1. HfZr3Ti2S4Se8 [P1]: MACE-MPA-0 (machine-learned potential) (remark: doubtful: it includes the strain energy of another functional's geometry) energy of mixing from Hf2TiS2Se4 and Zr2TiS2Se4 in the C2/m structure -0.564 meV/atom